{"formula": "orthorhombic (Pca2_1) Hf0.5Zr0.5O2(001) ferroelectric capacitor with Mo(110) electrodes at zero bias", "case": "8 cation planes thick, ordered alloy, bcc Mo strained to fit the film, abrupt single-domain model, polarization counted from cubic fluorite, with 1/2 O removed and 1/2 F added for each outermost cation at its top interface, polarized toward the top interface", "xc": "LDA on r²SCAN+rVV10 geometries", "remark": "not checked against measurements; includes any change in the interface's reconstruction", "energy change from the stoichiometric interface (relative to O2 and F2 at 0 K, uncorrected) [eV per O replaced]": 0.35}